First-principles data

Task: estimate the r²SCAN+rVV10 result for a Fd-3m carbon (110)/P6_3mc indium nitride (10-10) stack.
Answer: shortest nearest-neighbour distance across the interface 1.49 Å

Task: estimate the r²SCAN with HSE06 band edges result for amorphous silica with a Pt3Sb metal gate (remark: a learned potential made the glass; doubtful).
Answer: p-SBH 4.478 eV